With HSE06, we obtain for Si_{Ti} in cubic TiS2 (1 in 16) a substitution energy E_sub of 3.0 eV.
Calculations on Cl substituting for S in SnSSe (F-43m) (1 in 16) with HSE06 (remark: doubtful: it includes the strain energy of another functional's geometry) yield a substitution energy E_sub of -0.3 eV.
Calculations on Zn_{Ir} in D019 MoIr3 (1 in 18) with PET-OMat-S (machine-learned potential) yield a substitution energy E_sub of 0.9 eV.
Calculations on Ag substituting for Cu in Pt5Cu2Ga (Pbam) (1 in 8) with PET-OMAD-S (machine-learned potential) yield a substitution energy E_sub of 0.7 eV.